PdLaGe in P-6m2, No. 187 | r²SCAN | hyperbolic bandwidth: 0.00 eV | mean imaginary dielectric constant ε₂ due to interband transitions at wavelengths of 800 to 2500 nm: 28
Tl$_2$Li$_3$ in R-3m, No. 166 | r²SCAN | hyperbolic bandwidth: 0.00 eV | mean imaginary dielectric constant ε₂ due to interband transitions at wavelengths of 800 to 2500 nm: 22